| Crystal | Symmetry | System | Theory | Density of states within about 0.4 eV of the Fermi energy [states/eV per atom] |
|---|---|---|---|---|
| Hf2Zr4S3 | No. 2 | - | AM05 | 0.454 |
| RuRh2Al3 | No. 123 | Pb_Al center (8-fold site), site fraction 1/12 | LDA | 0.299 |